{"compound": "the reaction Ru(tmm)(CO)3(g) + 4 (CH3)2NNH2(g) → Ru(s) + 4 CH3NCH2(g) + 4 HCN(g) + 3 CO(g) + 7 H2(g)", "system": "tmm: trimethylenemethane", "method": "RPBE//rev-vdW-DF2", "remark": "this method missed its lab check, putting depositions too far uphill", "reaction energy (electronic) [eV]": 7.78, "reaction free energy at 200 °C with each gas at 1 bar [eV]": -3.34, "reaction free energy at 300 °C with each gas at 1 bar [eV]": -5.21, "reaction free energy at 400 °C with each gas at 1 bar [eV]": -7.10}
{"compound": "MoI4(g) + 4/3 SiH3CH3(g) → Mo(s) + 4/3 SiI3CH3(g) + 2 H2(g)", "method": "rev-vdW-DF2", "remark": "this method missed its lab check, putting depositions too far uphill", "reaction energy (electronic) [eV]": -1.99, "reaction free energy at 200 °C with each gas at 1 bar [eV]": -2.36, "reaction free energy at 300 °C with each gas at 1 bar [eV]": -2.43, "reaction free energy at 400 °C with each gas at 1 bar [eV]": -2.50}